Simulation summary

r2SCAN+rVV10 predicts that amorphous AlHfOxNy (Al:Hf = 54:46, O:N = 56:44) (remark: a learned potential made the glass) has a volumetric mass density of 6.84 g/cm^3.
r2SCAN gives amorphous Co0.58Si0.18B0.24 (remark: a learned potential made the glass) a volumetric mass density of 7.28 g/cm^3.
r2SCAN+rVV10 gives amorphous Al53Ge36Sr11 oxide (remark: a learned potential made the glass) a mass per unit volume of 3.854 g/cm^3, a Young's modulus of 98.214 GPa, an average cation CN of 4.846, an average nearest-neighbor bond length of 1.945 angstrom and a ΔEf of -2.637 eV atom⁻¹.
r2SCAN+rVV10 gives amorphous Zr0.82Sc0.18O1.91 (remark: a learned potential made the glass) a volumetric mass density of 5.27 g/cm^3.
a learned potential predicts that amorphous Ge0.12Si0.18Te0.399Se0.301 has a density (d) of 4.227 g/cm^3, an atomic number density of 28.780 atoms/nm³ and an average number of nearest neighbors per atom of 2.627.
r2SCAN+rVV10 gives amorphous Ge0.22Te0.55Se0.23 (remark: a learned potential made the glass) a mass per unit volume of 5.116 g/cm^3, a Young's modulus of 17.765 GPa, an average number of nearest neighbors per atom of 2.503, an average nearest-neighbor bond length of 2.597 angstrom and a ΔEf of -0.011 eV atom⁻¹.
r2SCAN+rVV10 predicts that amorphous Hf0.9Al0.1O1.95 (remark: a learned potential made the glass) has a volumetric mass density of 8.97 g/cm^3.
a learned potential gives amorphous SiTaOxNy (Si:Ta = 95:5, O:N = 75:25) a density (d) of 2.771 g/cm^3, an atomic number density of 73.414 atoms/nm³ and an average cation coordination of 4.043.
r2SCAN+rVV10 gives amorphous Ta0.8Pb0.2O2.2 (remark: a learned potential made the glass) a volumetric mass density of 7.76 g/cm^3.
r2SCAN+rVV10 gives amorphous Sb32Te68 (remark: a learned potential made the glass) a volumetric mass density of 5.89 g/cm^3.
r2SCAN+rVV10 predicts that amorphous Ta0.72Mg0.28O2.08 (remark: a learned potential made the glass) has a mass per unit volume of 7.118 g/cm^3, a Young's modulus of 104.929 GPa, an average cation CN of 5.640, an average nearest-neighbor bond length of 1.993 angstrom and a ΔEf of -3.035 eV atom⁻¹.
r2SCAN+rVV10 predicts that amorphous Ti0.54Nb0.28Ta0.18O2.23 (remark: a learned potential made the glass) has a mass per unit volume of 4.947 g/cm^3, a Young's modulus of 105.242 GPa, an average cation CN of 5.667, an average nearest-neighbor bond length of 1.943 angstrom and a ΔEf of -3.108 eV atom⁻¹.
r2SCAN+rVV10 predicts that amorphous Ge0.36As0.3Se0.34 (remark: a learned potential made the glass) has a mass per unit volume of 4.780 g/cm^3, a Young's modulus of 32.691 GPa, an average number of nearest neighbors per atom of 3.013, an average nearest-neighbor bond length of 2.458 angstrom and a ΔEf of -0.044 eV atom⁻¹.
r2SCAN+rVV10 predicts that amorphous Hf90Ti10 oxide (remark: a learned potential made the glass) has a mass per unit volume of 8.976 g/cm^3, a Young's modulus of 148.337 GPa, an average cation CN of 6.310, an average nearest-neighbor bond length of 2.086 angstrom and a ΔEf of -3.689 eV atom⁻¹.
r2SCAN+rVV10 gives amorphous Zr0.45Hf0.27Ta0.17Al0.11O2.03 (remark: a learned potential made the glass) a mass per unit volume of 6.852 g/cm^3, a Young's modulus of 133.709 GPa, an average cation CN of 6.190, an average nearest-neighbor bond length of 2.074 angstrom and a ΔEf of -3.505 eV atom⁻¹.
r2SCAN+rVV10 gives amorphous Si0.68B0.22Al0.1O1.84 (remark: a learned potential made the glass) a mass per unit volume of 2.224 g/cm^3, a Young's modulus of 64.290 GPa, an average cation CN of 3.807, an average nearest-neighbor bond length of 1.589 angstrom and a ΔEf of -2.882 eV atom⁻¹.
r2SCAN gives Fe0.58Zr0.11Mo0.05B0.26 glass (remark: a learned potential made the glass) a volumetric mass density of 7.21 g/cm^3.
r2SCAN+rVV10 predicts that amorphous Bi0.36Si0.26Te0.38O1.82 (remark: a learned potential made the glass) has a mass per unit volume of 5.961 g/cm^3, a Young's modulus of 47.701 GPa, an average cation CN of 4.527, an average nearest-neighbor bond length of 2.038 angstrom and a ΔEf of -1.701 eV atom⁻¹.
r2SCAN+rVV10 predicts that amorphous Si24Ge22S48Te6 (remark: a learned potential made the glass) has a volumetric mass density of 2.81 g/cm^3.
r2SCAN+rVV10 gives amorphous In45Zn36Sn19 oxide (remark: a learned potential made the glass) a volumetric mass density of 6.51 g/cm^3.
r2SCAN+rVV10 predicts that amorphous Zn67Sn33 oxide (remark: a learned potential made the glass) has a volumetric mass density of 6.11 g/cm^3.
r2SCAN+rVV10 gives amorphous Al0.79Si0.21O1.605 (remark: a learned potential made the glass) a mass per unit volume of 3.030 g/cm^3, a Young's modulus of 134.455 GPa, an average cation CN of 4.439, an average nearest-neighbor bond length of 1.780 angstrom and a ΔEf of -3.144 eV atom⁻¹.
r2SCAN+rVV10 gives amorphous Zr51Ti39Hf10 oxide (remark: a learned potential made the glass) a volumetric mass density of 5.35 g/cm^3.
r2SCAN predicts that Fe0.69Al0.08Hf0.05B0.18 glass (remark: a learned potential made the glass) has a volumetric mass density of 7.57 g/cm^3.
r2SCAN+rVV10 predicts that amorphous Al0.6Zr0.29Lu0.11O1.645 (remark: a learned potential made the glass) has a volumetric mass density of 4.72 g/cm^3.
a learned potential predicts that amorphous Ge0.2Sb0.11Te0.359Se0.331 has a density (d) of 4.956 g/cm^3, an atomic number density of 29.887 atoms/nm³ and an average number of nearest neighbors per atom of 2.613.
r2SCAN+rVV10 gives amorphous Nb40Ta30Ti30 oxide (remark: a learned potential made the glass) a mass per unit volume of 5.338 g/cm^3, a Young's modulus of 86.444 GPa, an average cation CN of 5.511, an average nearest-neighbor bond length of 1.941 angstrom and a ΔEf of -3.018 eV atom⁻¹.
r2SCAN+rVV10 predicts that amorphous Sn62Zn38 oxide (remark: a learned potential made the glass) has a mass per unit volume of 6.298 g/cm^3, a Young's modulus of 108.836 GPa, an average cation CN of 5.358, an average nearest-neighbor bond length of 2.048 angstrom and a ΔEf of -1.700 eV atom⁻¹.
r2SCAN+rVV10 predicts that amorphous Zn0.62In0.24Ga0.14O1.19 (remark: a learned potential made the glass) has a volumetric mass density of 5.94 g/cm^3.
r2SCAN+rVV10 gives amorphous Si0.89Sr0.11O1.89 (remark: a learned potential made the glass) a volumetric mass density of 2.49 g/cm^3.
r2SCAN+rVV10 gives amorphous Al0.57Si0.36Mg0.07O1.645 (remark: a learned potential made the glass) a volumetric mass density of 2.80 g/cm^3.
r2SCAN+rVV10 gives amorphous As43Ge27Te30 (remark: a learned potential made the glass) a mass per unit volume of 5.189 g/cm^3, a Young's modulus of 28.366 GPa, an average number of nearest neighbors per atom of 2.990, an average nearest-neighbor bond length of 2.562 angstrom and a ΔEf of 0.087 eV atom⁻¹.